Calculated properties

The etch step (*O)2(*S)SiF + H(g) → (*O)(*S)SiF• + *OH (H• breaking the Si-O back bond, from the O side; S in place of one of the site's O neighbours) on α-cristobalite SiO2(101) with a single-silanol density of 4.9 × 10^14 cm⁻² (1.63 nm² cell) was studied in rev-vdW-DF2//r²SCAN+rVV10 (remark: not checked against measurements), where its pre-reaction adsorption energy, negative for a bound state equals -0.08 eV, its reaction energy relative to the separated reactants equals 0.52 eV and its ΔE (separated reactants → product, best site) equals 0.34 eV.
Within RPBE//r²SCAN+rVV10, the etch step *Hf + *NH2 + HF(g) → *Hf-F + NH3(g) (HF turning NH2 into NH3) on aminated m-HfO2(001) with 3.8 bridging NH2 and 3.8 bridging OH per nm² (1.06 nm² cell) (remark: not checked against measurements; the surface is metastable, as it has a lower form) is found to have a pre-reaction adsorption energy, negative for a bound state of 0.08 eV, a reaction energy at infinite separation of both reactants and products of -0.80 eV, an overall reaction energy at the most favorable site found, separated reactants to separated products of -1.26 eV and an energy of reaction from the isolated reactants to the adsorbed products, without desorption of -1.14 eV.